Simulation summary

Sc-Pt compound ScPt8 (I4/mmm, tetragonal); GGA-PBEsol; density 19.49 g cm⁻³; energy relative to competing phases -12 meV per atom; density of states at the Fermi level 1.00 per eV per atom
Mg4Al3Ru(HPO4)4(PO4)4·8H2O (P1, triclinic); r²SCAN; density 2.65 g cm⁻³; energy relative to competing phases 29 meV per atom; E_coh 4.80 eV/atom
Hf2Zr3N4 (P-3m1); r²SCAN; density 9.57 g cm⁻³; energy relative to competing phases 39 meV per atom; E_coh 7.17 eV/atom; density of states at the Fermi level 0.45 per eV per atom
TlBO3 (R-3c, rhombohedral); r²SCAN; density 7.58 g cm⁻³; energy relative to competing phases -33 meV per atom; E_coh 5.06 eV/atom
CuCd2GaS4 (copper cadmium gallium sulfide) (I-42m, tetragonal); r²SCAN; density 4.63 g cm⁻³; energy relative to competing phases 26 meV per atom; E_coh 3.32 eV/atom
AgTe5 (silver telluride) (P-1, triclinic); r2SCAN+D4; density 6.84 g cm⁻³; energy relative to competing phases 43 meV per atom; density of states at the Fermi level 0.42 per eV per atom
half-Heusler LiMgBi (F-43m); r2SCAN+rVV10; density 5.19 g cm⁻³; energy relative to competing phases -78 meV per atom; E_coh 2.52 eV/atom
CuHg12Cd11O24 (copper mercury cadmium oxide) (C2/m, monoclinic); r2SCANh; density 9.21 g cm⁻³; energy relative to competing phases 11 meV per atom
CoMn8Sr8Na7H48 (P1, triclinic); r²SCAN; density 2.91 g cm⁻³; energy relative to competing phases 40 meV per atom; E_coh 2.61 eV/atom
Mg3Ga2Se6 (magnesium gallium selenide) (C2, monoclinic); r2SCAN+rVV10; density 4.04 g cm⁻³; energy relative to competing phases 38 meV per atom; E_coh 3.61 eV/atom
SnKBr2F (P21/m, monoclinic); rev-vdW-DF2; density 4.09 g cm⁻³; energy relative to competing phases -13 meV per atom
Mn3SiO4F2 (Pnma, orthorhombic); r2SCAN+U; density 4.05 g cm⁻³; energy relative to competing phases -18 meV per atom
BiCuTe2 (bismuth copper telluride) (Pnma, orthorhombic); r2SCAN+rVV10; density 7.38 g cm⁻³; energy relative to competing phases 50 meV per atom; E_coh 3.06 eV/atom
CaSnTe2 (R-3m); r²SCAN; density 5.21 g cm⁻³; energy relative to competing phases 47 meV per atom; E_coh 3.51 eV/atom
ZnCu2GeTe2S2 (C2, monoclinic); r2SCAN+rVV10; density 5.46 g cm⁻³; energy relative to competing phases 56 meV per atom; E_coh 3.50 eV/atom
ZrTaB4 (zirconium tantalum boride) (P6/mmm, hexagonal); r²SCAN; density 9.05 g cm⁻³; energy relative to competing phases 13 meV per atom; E_coh 7.29 eV/atom; density of states at the Fermi level 0.21 per eV per atom